subsurface interstitial H under the ferromagnetic Co(0001) surface, the most weakly bound atom of an adsorbed layer of 10.5 H atoms/nm² (5 per cell), with the others left on the surface, most stable site up to 2.15 Å deep; rev-vdW-DF2; H local vibrational mode (LVM) frequency, lowest of three, host frozen: 880 cm^-1; H vib. freq. (fixed host, 2nd highest of 3 modes): 1033 cm^-1; largest of the three hydrogen vibration frequencies in the rigid-lattice approximation: 1081 cm^-1
interstitial H beneath the N-terminated (10-11) surface of ε-TaN, 1.2 H nm⁻², minimum-energy subsurface site no deeper than 2.15 Å; rev-vdW-DF2; H local vibrational mode (LVM) frequency, lowest of three, host frozen: 833 cm^-1; H vib. freq. (fixed host, 2nd highest of 3 modes): 1429 cm^-1; largest of the three hydrogen vibration frequencies in the rigid-lattice approximation: 1622 cm^-1
interstitial hydrogen impurity just beneath the (100) face of rhodium, 15.5 H/nm² adlayer (9 per cell), weakest-bound atom placed in its most stable position at most 2.15 Å beneath the surface, all others adsorbed; rev-vdW-DF2; H local vibrational mode (LVM) frequency, lowest of three, host frozen: 589 cm^-1; H vib. freq. (fixed host, 2nd highest of 3 modes): 608 cm^-1; largest of the three hydrogen vibration frequencies in the rigid-lattice approximation: 642 cm^-1